| Crystal | Functional | Work per unit area to separate the interface into two free surfaces [J/m2] | Minimum distance across the interface d_min [Å] | Interfacial dipole shift [eV] |
|---|---|---|---|---|
| SnS2(0001) grown on ZrS2(0001) | r²SCAN+rVV10 | 0.294 | 3.67 | -0.0122 |